We ran r2SCAN+rVV10 on W₃TeS₅ (space group Cmc2₁, No. 36) and found that its computed energy gap is 1.1 eV.
When Rb3La3Ta4NbReO21 (space group P1) is calculated with r2SCANh, the total magnetic moment per atom is 0.0 Bohr magnetons per atom.
When AcCoSi3 (space group I4mm) is calculated with r²SCAN, the computed energy gap is 0.0 eV.
We ran r2SCAN+rVV10 on Ba₈CaAg₃Bi₄O₂₄ (space group Pm3̄m, No. 221) and found that its V/N is 15 Å^3/atom.
When Cs4Li3MgSbTe3 (space group P21/m) is calculated with HSE06+D3, the computed energy gap is 1.9 eV.
We ran r²SCAN on Fe2C (space group Pnnm) and found that its D_calc is 7.24 g/cc, its energy relative to competing phases is 199 meV per atom, its cohesive energy per atom is 5.45 eV atom⁻¹ and its DOS at EF is 0.53 per eV per atom. Experimentally, Fe2C (phase not stated) has a density of 7.16 g/cm³ (X-ray density).
We ran r2SCAN+U+rVV10 on Pb₂Mn₃O₈ (space group R3̄m, No. 166) and found that its D_calc is 6.76 g/cc and its energy relative to competing phases is 48 meV per atom.
We ran r²SCAN on Ni₁₈TlAl₁₂Te₂ (space group P4/mmm, No. 123) and found that its bulk modulus B is 101 GPa.
We ran r²SCAN on Pd₁₁Ag₂₄Bi (space group Cm, No. 8) and found that its G-modulus is 35 GPa and its tensile modulus is 96 GPa.
When Ti3TaN4 (space group R-3m) is calculated with r²SCAN, the G-modulus is 184 GPa and the tensile modulus is 459 GPa.
When Ni(NO₃)₂ (space group R3̄, No. 148) is calculated with r2SCAN+U+rVV10, the total magnetic moment per atom is 0.0 Bohr magnetons per atom.
We ran the study of adsorption in HSE06+D4 (starting from r2SCAN's structures) on the NaNb₉C₆S₆(0001) surface (space group P3̄1m, No. 162) and found that its ΔE_O* (HSE06+D4) is 1.50 eV.